First-principles data

Calculations on gaseous MoOClI (name: chloroiodooxomolybdenum) with binary-encounter-Bethe (BEB) theory on Hartree-Fock orbitals with an ωB97M-V threshold (remark: not checked against measurements; its ionization threshold is unsure; Hartree-Fock's electronic state may differ from DFT's) yield a total electron impact ionisation cross-section at 10 eV of 0.0748 Å², a total electron impact ionisation cross-section at 12 eV of 0.624 Å², a total electron impact ionisation cross-section at 15 eV of 2.36 Å², a total electron impact ionisation cross-section at 20 eV of 5.51 Å², a total electron impact ionisation cross-section at 30 eV of 9.49 Å² and a total electron impact ionisation cross-section at 50 eV of 12.4 Å².